Simulation summary

Compound; Symmetry; Case; Theory; Remark; Result
YInAl6N8; Pm; neutral N vacancy (site 2 of 8), 32-atom cell; TASK; -; "net spin magnetic moment per cell 1 Bohr magnetons; max. atomic spin moment ms 0.113 Bohr magnetons"
SrB2PtO6; R-3, No. 148; zinc on the boron site, 1 of 8 replaced; BLYP; -; "net spin magnetic moment per cell 1 Bohr magnetons; max. atomic spin moment ms 0.174 Bohr magnetons"
Al2RaTe4; I422, No. 97; yttrium on the radium site, 1 of 4 replaced; PBEsol0; doubtful; "net spin magnetic moment per cell 0.500 Bohr magnetons; max. atomic spin moment ms 0.151 Bohr magnetons"
BGe5N8; Cc; middle pair; DFT (PBEsol); doubtful: the moment doesn't fit the electron count, so bands are partly filled on this k-mesh; "net spin magnetic moment per cell 0.500 Bohr magnetons; max. atomic spin moment ms 0.138 Bohr magnetons"
Cd5Zn3S6Te2; R3m; Sb substituting for Cd (site 5 of 5), 1 in 15; DFT-LDA; doubtful: the moment doesn't fit the electron count, so bands are partly filled on this k-mesh; "net spin magnetic moment per cell 0.526 Bohr magnetons; max. atomic spin moment ms 0.306 Bohr magnetons"
Cu3Au-type Ni3Pt; -; rhodium on the platinum site, 1 of 8 replaced; TASK; doubtful; net spin magnetic moment per cell 23.59 Bohr magnetons
ZnCoSr2O2Se2; Cm, No. 8; sulfur on the oxygen site (next to 1 Zn), 1 of 8 replaced; DFT (PBEsol); -; "net spin magnetic moment per cell 0.000 Bohr magnetons; max. atomic spin moment ms 1.957 Bohr magnetons"
Zn4CsP2As; P4/mmm, No. 123; neutral arsenic vacancy defect, calculated in a cell of 32 atoms; r2SCAN+D3(BJ); doubtful: the moment doesn't fit the electron count, so bands are partly filled on this k-mesh; "net spin magnetic moment per cell 0.868 Bohr magnetons; max. atomic spin moment ms 0.030 Bohr magnetons"